Q: What does DFT-r2SCAN give for the zirconium iron phosphide ZrFeP in P4/nmm?
A: The interband ε2 (3 eV) is 14 and the interband ε2 (5 eV) is 8.6.